Calculations on Al$_{2}$MnTe$_{4}$ [I$\bar{4}$2m] with r2SCAN+rVV10 shifted to the HSE06 gap yield a refractive index at 589 nm (across c) of 2.92 and a refractive index at 589 nm (along c) of 2.98. Calculations on Pb$_{4}$PoS$_{3}$ [Amm2] with r2SCAN+rVV10 shifted to the HSE06 gap yield a refractive index at 589 nm (along a) of 5.55, a refractive index at 589 nm (along b) of 5.35 and a refractive index at 589 nm (along c) of 5.13. With r2SCAN shifted to the HSE06 gap, we obtain for Na$_{2}$O$_{2}$Pd [Immm] a refractive index at 589 nm (along a) of 2.20, a refractive index at 589 nm (along b) of 1.93 and a refractive index at 589 nm (along c) of 2.06. With r2SCAN shifted to the HSE06 gap, we obtain for hexagonal lithium peroxide a refractive index at 589 nm (across c) of 1.54 and a refractive index at 589 nm (along c) of 1.94. Calculations on NaTl2InCl4 [P2/m] with r2SCAN+rVV10 shifted to the HSE06 gap yield a refractive index at 589 nm (at 4° from c) of 2.27, a refractive index at 589 nm (along b) of 2.28 and a refractive index at 589 nm (nearly perpendicular to the bc plane) of 2.31. Calculations on CdGe$_{2}$Li$_{4}$S$_{7}$ [Cc] with r2SCAN shifted to the HSE06 gap yield a refractive index at 589 nm (along b) of 2.22, a refractive index at 589 nm (at 18° from c) of 2.22 and a refractive index at 589 nm (at 21° from a) of 2.24. With r2SCAN+U shifted to the HSE06 gap, we obtain for Li2FeSiO4 [Pmn21] a refractive index at 589 nm (along a) of 1.72, a refractive index at 589 nm (along b) of 1.72 and a refractive index at 589 nm (along c) of 1.73. With r2SCAN shifted to the HSE06 gap, we obtain for yttrium fluoroselenide [R$\bar{3}$m] a refractive index at 589 nm (across c) of 2.32 and a refractive index at 589 nm (along c) of 2.45. Calculations on C$_{14}$H$_{12}$Fe$_{2}$N$_{2}$O$_{6}$ [P2$_{1}$/c] with r2SCAN+rVV10 shifted to the HSE06 gap yield a refractive index at 589 nm (along c) of 1.86, a refractive index at 589 nm (along b) of 1.87 and a refractive index at 589 nm (perpendicular to the bc plane) of 1.99. Calculations on MnNbO$_{6}$Ra$_{2}$ [I4/mmm] with r2SCAN+U shifted to the HSE06 gap yield a refractive index at 589 nm (across c) of 2.34 and a refractive index at 589 nm (along c) of 2.17. With r2SCAN+rVV10 shifted to the HSE06 gap, we obtain for C16H14N4O5 [P-1] a refractive index at 589 nm (at 31° from c) of 1.77, a refractive index at 589 nm (at 20° from a) of 1.85 and a refractive index at 589 nm (at 40° from b) of 2.07. Calculations on CrF$_{3}$·2H$_{2}$O [P2$_{1}$/c] with r2SCAN+U+rVV10 shifted to the HSE06 gap yield a refractive index at 589 nm (at 37° from a) of 1.51, a refractive index at 589 nm (along b) of 1.56 and a refractive index at 589 nm (at 19° from c) of 1.57. Calculations on CsP$_{2}$S$_{7}$Sc [C2] with r2SCAN+rVV10 shifted to the HSE06 gap yield a refractive index at 589 nm (nearly perpendicular to the ab plane) of 2.22, a refractive index at 589 nm (along b) of 2.29 and a refractive index at 589 nm (at 5° from a) of 2.36. Calculations on Na3Ti2VO6 [P-1] with r2SCAN+U shifted to the HSE06 gap yield a refractive index at 589 nm (at 35° from b) of 1.99, a refractive index at 589 nm (at 55° from c) of 2.75 and a refractive index at 589 nm (at 4° from a) of 3.51. With r2SCAN shifted to the HSE06 gap, we obtain for CaMgTi2O6 [C2/c] a refractive index at 589 nm (at 21° from c) of 1.88, a refractive index at 589 nm (at 46° from a) of 1.91 and a refractive index at 589 nm (along b) of 1.92. With r2SCAN+rVV10 shifted to the HSE06 gap, we obtain for tungsten sulfoselenide [P$\bar{3}$m1] a refractive index at 589 nm (across c) of 4.54 and a refractive index at 589 nm (along c) of 3.16.